At the r2SCAN+rVV10 with HSE06 band edges level, a Sn-on-Zn antisite in ordered ZnSnAs1.5P0.5 (C2, no. 5) shows an E(1+/2+) - E_VBM of 0.95 eV, an E_CBM - E(1+/2+) of 0.02 eV, an E(0/1+) - E_VBM of 0.96 eV and an E_CBM - E(0/1+) of 0.00 eV.
According to r2SCAN+rVV10 with HSE06 band edges, Si at the P position in GeP2 (Pbam, no. 55) (4h site at (0.11, 0.61, 0.5)) has a ZPL position for electron capture by a center of charge 0 of 0.85 eV, a lattice relaxation energy for electron capture by the 0 charge state of 0.27 eV, a mean phonon energy ħω for electron capture at q = 0 of 27 meV, a lower bound on the Huang–Rhys factor S for electron capture in charge state 0 of 9.8, a classical electron capture barrier ΔE_b (initial charge 0) of 0.32 eV and an emission peak energy for radiative electron capture in charge state 0 of 0.59 eV.